DFT results

LAK on r2SCAN geometries run on a-InGaZnO4, Ga atom (bonded to 4 O; 3.93 Å from the defect) at interstitial H (charge -1; as H on metal; nearest metals Zn at 1.7 Å, Zn at 1.7 Å, Ga at 2.8 Å, Zn at 3.4 Å and Ga at 3.5 Å) (remark: such values missed their lab check; a learned potential made the glass; usually not the lowest form at this charge; includes a lasting rearrangement of the glass) finished: C_Q (e²qQ/h) of ⁷¹Ga = -14.4 MHz